compound  space group  case  method  remark  result
Pd2B  P63/mmc, #194  -  PBEsol  -  density of electronic states g(E) within roughly 0.2 eV on either side of the Fermi level 0.551 states/eV per atom
Al5As4Sb  I-4  -  PET-OMat-S (machine-learned potential)  -  G_VRH 37.27 GPa; VRH-averaged elastic modulus E 93.40 GPa; C11 105.0 GPa; C12 37.83 GPa; C13 46.00 GPa; C33 97.26 GPa
Sr2BeAs2  Cmc21, #36  on the lattice of Sr2BeP2  HSE12s  -  calculated VBM–CBM gap 0.00 eV
infinite-layer LaNiO2  -  -2.4% biaxial strain in the (001) plane  LDA+U  -  total magnetic moment per atom 0.21 Bohr magnetons per atom
Y4AgZn  P4/mmm, #123  -  WC  -  ΔH_f -0.19 eV atom⁻¹
SrTiSi2O7  Cmcm, #63  -  r2SCAN+D3(BJ)-ATM  -  min. optical phonon freq. at Γ (imag. as negative) 74.43 cm^-1; average high-frequency dielectric constant 3.094; orientationally averaged refractive index in the long-wavelength limit 1.759
CaPt3Si  I4mm, #107  -  PET-OMat-S (machine-learned potential)  without LO-TO splitting  highest phonon wavenumber at q = 0 (without LO–TO splitting) 448 cm^-1
Mg2Co3In  Cmmm  -  HSE06  doubtful: the run may have ended in a false, metastable or unconverged electronic or spin state  min. optical phonon freq. at Γ (imag. as negative) -197.9 cm^-1
Zr2V3Al  R-3m, #166  -  r2SCAN  doubtful  polarization-averaged intraband plasma energy 3.888 eV; unscreened plasma frequency along c 3.784 eV; (ρλ)_c 9.120 10⁻¹⁶ Ω m²
Mg3RhCd2  P4/mmm  -  PBEsol  -  ΔH_f -0.26 eV atom⁻¹
NiNbAl2  P4/mmm, #123  -  r2SCAN  -  C13 115.8 GPa; C33 241.6 GPa; C44 118.3 GPa; ν_H 0.263; polycrystalline longitudinal sound velocity 6.866 km/s; polycrystalline shear wave velocity 3.894 km/s
K4AuICl2  P2/m, #10  -  r2SCAN  -  mean atomic volume 35.8 Å3/atom